sinoite (Si2N2O), N–F defect pair (N_O–F_O), charge +1, spin 1/2, about Cs symmetry, nucleus: Si with 4 N at 1.70 to 1.74 Å, 1.7 Å from the atom with the most spin, mean of 2 alike / r2SCAN on HSE06 geometries (remark: the isotropic part lacks core polarization) / Si-29 contact hyperfine constant 33.6 MHz / b(²⁹Si) (A∥ = a + 2b) -0.81 MHz
4H-SiC (space group P63mc), Tc on Si's site, 4H polytype, charge 0, spin 1/2, on the quasi-cubic site of Si, about C1 symmetry, nucleus: Si with 4 C at 1.87 to 1.89 Å, 3.1 Å from the atom with the most spin / DD-PBE0 on HSE06 geometries (remark: the isotropic part lacks core polarization) / Si-29 contact hyperfine constant -18.5 MHz / b(²⁹Si) (A∥ = a + 2b) -1.95 MHz
diamond cubic Si (space group Fd-3m), Rh interstitial (Rh_i), charge +1, spin 1, about Td symmetry, nucleus: Si with 4 Si at 2.35 Å, 5.93 Å from the atom with the most spin, mean of 12 alike / HSE06 (remark: the isotropic part lacks core polarization) / Si-29 contact hyperfine constant -0.82 MHz / b(²⁹Si) (A∥ = a + 2b) -0.37 MHz
alpha-quartz SiO2 (space group P3221), S on O's site next to Zr on Si's site, charge +3, spin 1/2, about C1 symmetry, nucleus: Si with 3 O at 1.59 Å and 1 S at 2.34 Å, 2.34 Å from the atom with the most spin / HSE06 (remark: the isotropic part lacks core polarization) / Si-29 contact hyperfine constant 19.9 MHz / b(²⁹Si) (A∥ = a + 2b) 0.70 MHz
β-Si3N4, Ge–B defect pair (Ge_Si–B_Si), charge 0, spin 1/2, about Cs symmetry, nucleus: Si with 4 N at 1.70 to 1.81 Å, 1.81 Å from the atom with the most spin / r2SCAN on HSE06 geometries (remark: the isotropic part lacks core polarization) / Si-29 contact hyperfine constant 24.2 MHz / b(²⁹Si) (A∥ = a + 2b) 0.34 MHz
zircon-type ZrSiO4, vacancy–F defect pair (v_Si–F_O), charge 0, spin 1/2, about Cs symmetry, nucleus: Si with 4 O at 1.62 to 1.64 Å, 3.38 Å from the atom with the most spin / HSE06 (remark: the isotropic part lacks core polarization) / Si-29 contact hyperfine constant 0.18 MHz / b(²⁹Si) (A∥ = a + 2b) -0.38 MHz
zinc-blende SiGe (space group F-43m), Sn on Ge's site next to interstitial H, an ordered alloy, charge 0, spin 1/2, about C3v symmetry, nucleus: Si with 3 Ge at 2.39 to 2.40 Å and 1 Sn at 2.55 Å, 2.55 Å from the atom with the most spin, mean of 3 alike / HSE06 (remark: this charge is never the stable one; sensitive to the k-mesh; rough, as it's sensitive to the k-mesh; the isotropic part lacks core polarization) / Si-29 contact hyperfine constant -4.83 MHz / b(²⁹Si) (A∥ = a + 2b) -3.56 MHz
HfSiO4 (space group I41/amd), H–P defect pair (H_i–P_Si), charge -1, spin 1/2, about C1 symmetry, nucleus: Si with 4 O at 1.63 to 1.64 Å, 3.32 Å from the atom with the most spin / r2SCAN on HSE06 geometries (remark: this charge is never the stable one; the isotropic part lacks core polarization) / Si-29 contact hyperfine constant 0.51 MHz / b(²⁹Si) (A∥ = a + 2b) -1.10 MHz